Simulation summary

* CH2NCCH* on Al/Cu-terminated η2-CuAl(001), Miller indices in the b < c < a setting: detailed balance with unit sticking on optB88-vdW//rev-vdW-DF2 (remark: the same calculation in rev-vdW-DF2 missed its lab check on binding energies) log10 of the desorption rate constant in s⁻¹ (200 °C) -18.9, log10 of the desorption rate constant in s⁻¹ (300 °C) -12.3, log10 of the desorption rate constant in s⁻¹ (400 °C) -7.7
* CH4 adsorbed on Al-terminated NiAl(100): detailed balance with unit sticking on r2SCAN+rVV10//rev-vdW-DF2 (remark: the same calculation in rev-vdW-DF2 missed its lab check on binding energies) log10 of the desorption rate constant in s⁻¹ (200 °C) 11.5, log10 of the desorption rate constant in s⁻¹ (300 °C) 11.5, log10 of the desorption rate constant in s⁻¹ (400 °C) 11.5
* Cl adatom on Al/Ru-terminated RuAl(110): detailed balance with unit sticking on rev-vdW-DF2 (remark: this method missed its lab check on binding energies) log10 of the desorption rate constant in s⁻¹ (200 °C) -24.6, log10 of the desorption rate constant in s⁻¹ (300 °C) -17.8, log10 of the desorption rate constant in s⁻¹ (400 °C) -13.1
* AlH3 on Al/Cu-terminated θ-CuAl2(101): detailed balance with unit sticking on optB88-vdW//rev-vdW-DF2 (remark: the same calculation in rev-vdW-DF2 missed its lab check on binding energies) log10 of the desorption rate constant in s⁻¹ (200 °C) 0.7, log10 of the desorption rate constant in s⁻¹ (300 °C) 3.4, log10 of the desorption rate constant in s⁻¹ (400 °C) 5.3
* MoH2Cp2 adsorbed on Mo/Si-terminated tetragonal MoSi2(110): detailed balance with unit sticking on r2SCAN+rVV10//rev-vdW-DF2 (remark: the same calculation in rev-vdW-DF2 missed its lab check on binding energies) log10 of the desorption rate constant in s⁻¹ (200 °C) -13.0, log10 of the desorption rate constant in s⁻¹ (300 °C) -7.7, log10 of the desorption rate constant in s⁻¹ (400 °C) -4.0
* ZnF2 on the (111) surface of platinum: detailed balance with unit sticking on r2SCAN+rVV10//rev-vdW-DF2 (remark: the same calculation in rev-vdW-DF2 missed its lab check on binding energies) log10 of the desorption rate constant in s⁻¹ (200 °C) -0.7, log10 of the desorption rate constant in s⁻¹ (300 °C) 2.0, log10 of the desorption rate constant in s⁻¹ (400 °C) 3.8
* adsorbed AlH3(N(CH3)3) on Ni2Al3(10-11) with Al termination: detailed balance with unit sticking on optB88-vdW//rev-vdW-DF2 (remark: the same calculation in rev-vdW-DF2 missed its lab check on binding energies) log10 of the desorption rate constant in s⁻¹ (200 °C) -2.7, log10 of the desorption rate constant in s⁻¹ (300 °C) 0.9, log10 of the desorption rate constant in s⁻¹ (400 °C) 3.4
* AlI3 at Al-terminated ZrAl3(110) (D0₂₃ phase): detailed balance with unit sticking on RPBE//rev-vdW-DF2 (remark: the same calculation in rev-vdW-DF2 missed its lab check on binding energies; some starts fell apart, so it may be short-lived) log10 of the desorption rate constant in s⁻¹ (200 °C) 1.8, log10 of the desorption rate constant in s⁻¹ (300 °C) 4.4, log10 of the desorption rate constant in s⁻¹ (400 °C) 6.2
* cyclo[C(CH2)CHCHCHCH] adsorbed on Si-terminated ZrSi2(021) (axes c < a < b): detailed balance with unit sticking on rev-vdW-DF2 (remark: this method missed its lab check on binding energies) log10 of the desorption rate constant in s⁻¹ (200 °C) -6.4, log10 of the desorption rate constant in s⁻¹ (300 °C) -2.2, log10 of the desorption rate constant in s⁻¹ (400 °C) 0.8